Simulation summary

α-cristobalite SiO2(101) surface with 4.9 single silanol groups per nm², band of the bend of OH bonded to Si (mixed with the Si-O stretch of OH bonded to Si; motion of the slab's own bonds; 3 modes per cell) at the reacting site before the step O-HfBr3* + H2O → O-HfBr2(OH)* + HBr (earlier: HfBr4 binds at O-H and loses Br as HBr), 1.6 nm² supercell by rev-vdW-DF2 (remark: not checked against measurements; less sure, as it couples to atoms that were held) → integrated IR absorption intensity per cell, polarised along the surface normal 180 km/mol